Computed values

crystal & case & functional & remark & transition level below conduction band (+1/-1) [eV] \\
\hline
Cl_O in a-InGaZnO$_4$ & at an O site originally bonded to Ga at 1.93 Å, Zn at 1.95 Å, Ga at 1.97 Å & HSE06 & a learned potential made the glass; not checked against measurements; one site in one model; includes a lasting rearrangement of the glass & -0.99 \\